rocksalt scandium phosphide
functional: r²SCAN
resistivity rise at 300 K: 0.43 % per K
resistivity at 77 K: 0.90 μΩ cm
resistivity of 8nm wire along best of three axes at 300 K: 62 μΩ cm
current weighted mean free path at 300 K: 33 nm
Drude lifetime at 300 K: 43 fs
electronic thermal conductivity by Wiedemann Franz at 300 K: 47 W/(m K)

NiAs-type nickel polonide
functional: PBEsol + spin-orbit coupling
resistivity rise at 300 K: 0.35 % per K
resistivity at 77 K: 4.2 μΩ cm
resistivity of 8nm wire along best of three axes at 300 K: 38 μΩ cm
current weighted mean free path at 300 K: 6.2 nm
Drude lifetime at 300 K: 9.9 fs
electronic thermal conductivity by Wiedemann Franz at 300 K: 34 W/(m K)

Ag1 Ba4 Rh1 Zn2 in #187
functional: r²SCAN
resistivity rise at 300 K: 0.34 % per K
resistivity at 77 K: 14 μΩ cm
resistivity of 8nm wire along best of three axes at 300 K: 81 μΩ cm
current weighted mean free path at 300 K: 7.9 nm
Drude lifetime at 300 K: 15 fs
electronic thermal conductivity by Wiedemann Franz at 300 K: 12 W/(m K)

La1 Pb1 Pd1 in #189
functional: PBEsol + spin-orbit coupling
resistivity rise at 300 K: 0.34 % per K
resistivity at 77 K: 11 μΩ cm
resistivity of 8nm wire along best of three axes at 300 K: 48 μΩ cm
current weighted mean free path at 300 K: 9.0 nm
Drude lifetime at 300 K: 21 fs
electronic thermal conductivity by Wiedemann Franz at 300 K: 15 W/(m K)